First-principles data

TlNi2GeO7As (P31c, no. 159) by r2SCAN+U+rVV10 -> cell volume per atom 12.7 A^3/atom
TiVB2C (R-3m) by DFT-LDA -> cell volume per atom 8.3 A^3/atom